Calculated properties

We ran HSE12 on the (010) surface plane of orthorhombic potassium sodium phosphide (KNa2P) [Pmmn] (9.6 Å film) and found that its calculated electronic band gap is 1.13 eV.

We ran HISS on the (11-20) surface plane of rhombohedral lithium strontium arsenide (Li4SrAs2) [R-3m] (6.6 Å film) and found that its calculated electronic band gap is 1.29 eV.

When CaMg5Ag2 [Immm] is calculated with HSE06, the calculated electronic band gap is 0.00 eV.

When hexagonal Nb4InB2P [P-6m2] is calculated with HSE06, the calculated electronic band gap is 0.00 eV.